Simulation summary

Q: What does PBEsol give for CrMn2Ni (P4/mmm) (+1.5% uniaxial strain along [100]) (remark: doubtful)?
A: The volume is 11 Å³ per atom.

Q: What does PBEsol give for RbBe3ZnPAs2 (Pmm2)?
A: The volume is 18 Å³ per atom.